First-principles data

PBEsol on HSE06 geometries run on monoclinic HfO2 (P21/c), Mg on Hf's site next to Ti on Hf's site, charge -1, spin 1/2, about C1 symmetry, nucleus: O with 3 Hf at 2.05 to 2.19 Å, 2.61 Å from the atom with the most spin (remark: this charge is never the stable one) finished: isotropic ¹⁷O hyperfine constant A_iso = -11.0 MHz, ¹⁷O anisotropic HFCC A_aniso (A∥ = A_iso + 2A_aniso) = -15.8 MHz, Voronoi spin population of the atom = 0.101 electrons